Computed values

ScCr2Pd9 in P4/mmm, No. 123 / r2SCAN (remark: not the ground state) / a-axis length: 3.916 Å / cell parameter along the c axis: 11.79 Å